Simulation summary

[transition-state theory on r2SCAN-D4//PBE0-D3(BJ)] gas-phase reaction Mo(OMe)6 + NH3 → Mo(NH2)(OMe)5 + MeOH (remark: not checked against measurements; the barrier from the reactants' complex may be much higher): log10 of the rate per molecule in s⁻¹ under 100 Pa of the co-reactant (200 °C) = -7.6, log10 of the rate per molecule in s⁻¹ under 100 Pa of the co-reactant (300 °C) = -6.0, log10 of the rate per molecule in s⁻¹ under 100 Pa of the co-reactant (400 °C) = -4.8
[RPBE-D3//r2SCAN+rVV10] HCl/F-covered GaN(0001), 3 F per 4 top Ga, coverage 0.95 per nm², intact (remark: not checked against measurements; the slab has an unscreened polarization field; at best metastable, as a reacted form is lower in r2SCAN+rVV10): adsorption energy (negative if bound) = -0.17 eV
[HSE06] zincblende InSb (space group F-43m, #216), Ti-on-In substitution (Ti_In), with the pure elements as reservoirs (remark: an unsure finite-size correction; a hybrid suits this metal reservoir poorly; not checked against measurements): formation energy with Fermi level in mid gap = 0.53 eV, most stable charge with Fermi level in mid gap = 0.00 e, formation energy with Fermi level at valence band top (charge 0) = 0.53 eV
[HSE06] 4H-SiC, C self-interstitial (C_i), net spin 2 μB at charge 0 and 1 μB at charge -1, in a metastable form at charge -1 (remark: the spin is unsure; such barriers missed their lab check, and real ones can be far lower): classical capture barrier from the configuration-coordinate curves (electron capture at charge 0) = 0.00 eV, Marcus capture barrier (electron capture at charge 0) = 0.00 eV
[r2SCAN] monoclinic ZrO2 (space group P2_1/c, #14), N in an interstitial position (N_i), charge -1, on the O site with 3 Zr at 2.05 to 2.16 Å (remark: such values missed their lab check): initial-state O 1s binding-energy shift from the perfect crystal (one atom 2.9 Å from the defect's centre) = -0.17 eV, initial-state O 1s binding-energy shift from the perfect crystal (one atom 3.1 Å from the defect's centre) = -0.15 eV, initial-state O 1s binding-energy shift from the perfect crystal (one atom 3.2 Å from the defect's centre) = -0.10 eV, initial-state O 1s binding-energy shift from the perfect crystal (one atom 3.3 Å from the defect's centre) = -0.18 eV, initial-state O 1s binding-energy shift from the perfect crystal (one atom 3.5 Å from the defect's centre) = -0.33 eV, initial-state O 1s binding-energy shift from the perfect crystal (one atom 3.6 Å from the defect's centre) = -0.26 eV
[r2SCAN with HSE06 band edges + a polaron self-interaction correction] periclase (MgO), Er-on-Mg substitution (Er_Mg) (remark: such peaks were too low in GaN; this method missed its lab check on levels): emission peak if radiative (hole capture at charge 0) = 4.98 eV
[HSE06-D3(BJ)//r2SCAN+rVV10] hydroxylated rutile SnO2(110) at terminal and bridging OH coverages of 4.7 and 4.7 per nm², reaction O-H* + SnI4 → O-SnI3* + HI (first ligand exchange), 1.29 nm² cell (remark: not checked against measurements; other bonds change too; sensitive to the slab's thickness): reaction energy (from the separated reactants to the separated products) = 0.16 eV, reaction energy (from the separated reactants to the adsorbed products, before desorption) = 0.22 eV
[HSE06 on r2SCAN geometries] amorphous InGaZnO4 (cooled at 270 K/ps), O atom (bonded to 1 In, 1 Ga and 2 Zn; to 2 In, 1 Ga and 1 Zn without the defect; 3.87 Å from the defect) at interstitial H (charge +1; as a hydroxyl; nearest metals Zn at 2.4 Å, Zn at 2.5 Å, Zn at 2.6 Å, Ga at 2.6 Å and In at 2.6 Å) (remark: such values missed their lab check; a learned potential made the glass; the sign means little, as η is near 1): quadrupole coupling C_Q of ¹⁷O = -2.72 MHz
[r2SCAN ΔSCF on r2SCAN+rVV10 geometries] bare Mo(110) surface, C atom (in C8H24N4Ta; bonded to 3 H and N; one of 8 alike) of the adsorbed product of the step Ta(NMe2)5 → Ta(NMe2)4* + NMe2*, coverage 0.89 per nm² (remark: not checked against measurements; the product may have lower forms): initial-state part of the C 1s shift (relative to C bonded to 3 H and N in gaseous Ta(NMe2)5, after adding the adsorbate-free surface's work function) = 2.21 eV
[ωB97M-V with measured sublimation enthalpies and rev-vdW-DF2's formation energy of the solid] reaction CoH(PF3)4(g) + 1/2 Si2H6(g) → CoSi(s) + 4 PF3(g) + 2 H2(g) (remark: this method missed its lab check): reaction enthalpy at 298 K = -0.65 eV
[optB88-vdW//PBE0-D3(BJ)] gas-phase reaction Al(N(CH3)2)2(CH3) → Al(N(CH3)2)(CH3) + N(CH3)2 (remark: not checked against measurements): reaction enthalpy at 298 K = 357.4 kJ/mol
[harmonic transition-state theory on RPBE//rev-vdW-DF2] COH(a) → CO(a) + H(a) on the Si-terminated (111) face of CoSi2: log10 of the forward rate constant in s⁻¹ (200 °C) = 8.2, log10 of the forward rate constant in s⁻¹ (300 °C) = 9.0, log10 of the forward rate constant in s⁻¹ (400 °C) = 9.6, log10 of the backward rate constant in s⁻¹ (300 °C, per site at unit coverages) = -5.1
[LDA] tetragonal P42/nmc ZrO2 with Si substituting 6.25% of the cations, clamped to the polar phase's (111) plane at +2% biaxial strain, in its own lowest orientation, one quasi-random Zr30Si2O64 cell (remark: the same calculation in r2SCAN+rVV10 missed its lab check; the tetragonal cell is distorted, and is tetragonal only on average): mean static permittivity (at fixed strain) = 31.0, static permittivity normal to the film (at fixed strain, with its fourfold axis at about 55° to the film's normal) = 24.9, lowest principal static permittivity (at fixed strain) = 22.2, middle principal static permittivity (at fixed strain) = 30.9, highest principal static permittivity (at fixed strain) = 39.7
[BEEF-vdW on rev-vdW-DF2 geometries] bare monoclinic HfO2(-111), ordered monolayer of the phosphonic acid C11H25O3P (R-PO(OH)2 → RPO3H* + H*, R = undecyl, H* on a surface anion) (remark: not checked against measurements; a small difference, which magnifies errors; at one density or more, a proton has passed between the heads, so the equation gives their average form; at one density or more, protons moved, so the layer isn't quite the equation's product): reaction energy per added molecule (on going from 2.29 to 4.58 per nm², negative if favourable) = -1.4 eV
[ωB97X-D3(BJ)] gaseous WCl5(OEt)⁻, doublet, anion of: pentachloro(ethoxo)tungsten: Hirshfeld charge on the W atom = 0.49 e, least positive Hirshfeld charge on one Cl atom = -0.30 e, most positive Hirshfeld charge on one Cl atom = -0.24 e, Hirshfeld charge on the ethoxo ligand = -0.10 e, Hirshfeld spin population on the W atom = 0.78, lowest Hirshfeld spin population on one Cl atom = 0.00
[r2SCAN+rVV10//rev-vdW-DF2] SiCl2 adsorbed on the Rh(111) surface (remark: the same calculation in rev-vdW-DF2 missed its lab check; the slab's lower magnetic state isn't used): adsorption energy (negative if bound) = -4.01 eV, formation energy (against HCl(g), SiH4(g) and H2(g)) = -3.92 eV